Calculated properties

HSE06 hybrid DFT run on cubic NaSrMnH₆ (F4̄3m, #216) finished: theoretical bandgap = 2.7 eV